Task: estimate the r²SCAN result for the Ba-Sr-Ag compound Ba$_{4}$Sr$_{3}$Ag in P4/mmm.
Answer: plasma frequency 1.49 eV, Fermi velocity v$_{F}$ (rms) 3.00 ×10⁵ m/s, interconnect figure of merit ρλ 73.4 ×10⁻¹⁶ Ω m², ħω_p,min 0.38 eV, maximum plasma energy ħω_p 1.80 eV and figure of merit ρλ along the optimal transport axis 50.2 ×10⁻¹⁶ Ω m²

Q: What does r²SCAN + SOC give for Sc3ZrFe8 in R3m?
A: The m$_{orb}$(Zr) for M ∥ c is -0.020 μ_B and the Zr orbital moment for magnetization along the a axis is -0.020 μ_B.

Q: What does r²SCAN give for Hf$_{3}$Zr$_{3}$IrSb$_{2}$ (hafnium zirconium iridium antimonide) in P-62m?
A: The principal component of the electric field gradient at the iridium site is 42.4 ×10²¹ V/m², the asymmetry parameter η of the Ir EFG tensor is 0.00, the modulus of the iridium nuclear quadrupole coupling e²Qq/h is 836 MHz and the highest nuclear quadrupole resonance frequency of iridium is 418 MHz.

Q: What does r²SCAN + SOC give for the Zr-Fe-Cu compound Zr$_{2}$FeCu in P4/mmm?
A: The MAE density is -0.17 MJ/m³ and the magnetocrystalline anisotropy (MCA) is -0.074 meV per magnetic atom.

Q: What does r²SCAN+rVV10 give for La$_{6}$IrS$_{5}$ (lanthanum iridium sulfide) in C2/m?
A: The principal component of the electric field gradient at the iridium site is 3.23 ×10²¹ V/m², the asymmetry parameter η of the Ir EFG tensor is 0.94, the modulus of the iridium nuclear quadrupole coupling e²Qq/h is 63.8 MHz and the highest nuclear quadrupole resonance frequency of iridium is 36.3 MHz.

Q: What does r²SCAN give for Cu$_{6}$ZnO$_{8}$ (copper zinc oxide) in Fm-3m?
A: The asymptotic Curie temperature is 33 K.

Q: What does r²SCAN+rVV10 with HSE06 band edges give for the cubic MgRh$_{2}$O$_{4}$ (100)/tetragonal BiOF (001) heterojunction (remark: this method missed its lab check)?
A: The valence band offset of MgRh$_{2}$O$_{4}$ with respect to BiOF is 2.10 eV and the conduction band offset of MgRh$_{2}$O$_{4}$ with respect to BiOF is 1.13 eV.

Task: estimate the r²SCAN shifted to the HSE06 gap result for Na3Ca2RhO6 in C2/m.
Answer: optical constant n at 589 nm 1.47

Q: What does r²SCAN give for the 193Ir Mössbauer spectrum of Ba-Ir-In compound Ba$_{5}$IrIn in C2/c?
A: The Ir quadrupole splitting is -1.57 mm/s, the principal component of the electric field gradient at the iridium site is -9.75 ×10²¹ V/m² and the asymmetry parameter η of the Ir EFG tensor is 0.53.

Task: estimate the G₀W₀@PBE result for kesterite CZGeS in I4̄ (geometry: r2SCAN).
Answer: calculated direct gap E$_{g}$^dir 1.78 eV
As measured, it has a band gap of 1.85 eV (kesterite, direct).

Q: What does r²SCAN give for the Ti-Cr-Ag compound Ti$_{2}$CrAg in P4/mmm?
A: The mean spins by Hirshfeld partitioning (Cr) is 2.28 μB.

Task: estimate the r²SCAN with HSE06 band edges result for an antimony dopant on a tin site in LN-type ZnSnO$_{3}$ (growth conditions giving the lowest defect formation energy).
Answer: defect formation energy ΔH$_{D}$,q (q = 0, E$_{F}$ = E$_{V}$) 0.27 eV

Task: estimate the r²SCAN + SOC result for YFeIrGe$_{2}$ (yttrium iron iridium germanide) in I-4m2.
Answer: MAE density 1.76 MJ/m³ and magnetocrystalline anisotropy (MCA) 0.94 meV per magnetic atom

Task: estimate the r²SCAN result for the Ni-Au-Ga compound NiAuGa$_{4}$ in P4/mmm.
Answer: modulus of the gold nuclear quadrupole coupling e²Qq/h 178 MHz and highest nuclear quadrupole resonance frequency of gold 88.9 MHz

Task: estimate the r²SCAN result for the 189Os Mössbauer spectrum of Na$_{3}$OsO$_{4}$(OH)$_{2}$ in P2$_{1}$/m.
Answer: Os quadrupole coupling constant -9.27 mm/s, principal component of the electric field gradient at the osmium site -13.0 ×10²¹ V/m² and asymmetry parameter η of the Os EFG tensor 0.63

Task: estimate the r²SCAN result for the 197Au Mössbauer spectrum of Y-Au compound Y$_{2}$Au in Cmc2$_{1}$.
Answer: Au quadrupole splitting 2.24 mm/s, principal component of the electric field gradient at the gold site 19.7 ×10²¹ V/m² and asymmetry parameter η of the Au EFG tensor 0.68